First-principles data

Compound	Space group	Case	Functional	Remark	Result	measured
KNiGaF6	P312, No. 149	all spins aligned parallel	mBEEF	-	largest spin moment on one atom 1.763 μB	-
BaCuSO6	P312, No. 149	-	DFT (r2SCAN)	-	density 4.722 g/cm³; mean distance to the nearest neighbour 1.796 Å; lattice constant a 4.849 Å; lattice constant c 5.680 Å; mean distance from the S site to its 6 nearest neighbours 1.655 Å	-
NbMo3S2Se6	P-6m2, No. 187	-	GFN1-xTB (tight binding)	doubtful: it relaxed to a cell whose proportions differ from the given one's by over 8%	density of states within about 0.4 eV of the Fermi level 0.304 states/eV per atom	-
HfMo2Se2Te4	P3m1, No. 156	-	r²SCAN+rVV10	-	volume 26.2 Å³/atom	-
SnTi3Se6Te2	P3m1	at 4.5 GPa	r²SCAN+rVV10	-	density of states within about 0.4 eV of the Fermi level 0.415 states/eV per atom	-
SrCr7O12	Im-3, No. 204	-	AM05	doubtful: it includes the strain energy of another functional's geometry	formation energy -1.86 eV/atom	-
AuTaS3	Cmcm, No. 63	at 12 gigapascals	DFT (r2SCAN)	-	lattice constant a 3.268 Å; lattice constant b 13.72 Å; lattice constant c 7.529 Å; density 9.332 g/cm³; mean distance to the nearest neighbour 2.406 Å; shortest distance from S to its first shell of neighbours 2.302 Å	-
KCu2PSe4	I222, No. 23	-	DFT (r2SCAN)	-	formation energy -0.44 eV/atom	-
C22H12Te4	P-1	-	rVV10	-	calculated smallest direct gap 0.905 eV	-
Y3ScO6	R3, No. 146	-	HSE06+BSE	-	binding energy of the lowest direct exciton 0.843 eV; energy of the lowest bright exciton 5.603 eV; refractive index at 589 nm with excitons 2.088	-
Ru2Si	P63/mmc	-	DFT (r2SCAN)	-	volume 13.2 Å³/atom	-
SrPbH2O2ClBr	P3m1	-	DFT (r2SCAN)	-	hole mass (harmonic mean over directions) 1.852 m_e	-
C2H12Ga2N2	P21/c	at 4 GPa	TM	-	calculated smallest direct gap 4.631 eV	-
CrPd2Ag	P4/mmm	at 16 GPa	DFT (r2SCAN)	-	magnetic moment 0.90 μB/atom	-
PuOF (plutonium oxyfluoride)	P4/nmm, No. 129	-	PBEsol+U	-	largest spin moment on one atom 4.381 μB	-
rocksalt cobalt monoxide	Fm-3m, No. 225	biaxially strained by +0.8% in the (110) plane	SOGGA	not the ground state	density of states within about 0.2 eV of the Fermi level 1.917 states/eV per atom; mean Fermi velocity 1.412 10⁵ m/s; spin polarisation near the Fermi level -69.06 %; largest spin moment on one atom 2.371 μB; energy relative to the unstrained cell -0.774 meV/atom; mean in-plane stress, positive in tension -1.301 GPa	unstrained CoO (rock salt, Fm-3m): ordered moment 3.8 μB (for Co)